Computed values

Task: estimate the ωB97M-V//ωB97X-D3(BJ) (ωB97X-V for some structures) result for the vapor-phase oxidative addition (OA) step W(CO)5 + Si2H6 → W(SiH3)2(CO)5.
Answer: Eckart tunneling factor at the highest transition state (100 °C) 1, Eckart tunneling factor at the highest transition state (200 °C) 1, Eckart tunneling factor at the highest transition state (300 °C) 1 and Eckart tunneling factor at the highest transition state (400 °C) 1

Q: What does DFT (r2SCAN) give for Cl substituting for Mo at the metastable form of the coincidence interface of tetragonal MoSi2(110) with O-terminated α-quartz SiO2(0001) (solute on the most open Mo site, one per 1.59 nm², 9:7 cell match, 19° rotation, SiO2 strain 4.4% and 4%) (remark: not checked against measurements; an idealized interface, with no sites tried inside the SiO2; the partner has distorted; the clean interface may be only metastable; a lower, rearranged form isn't counted; the host has moments that may be an artifact; the solute relaxes over 1 Å off that site)?
A: The segregation energy from a substitutional site in bulk MoSi2 (negative if bound) is -5.61 eV.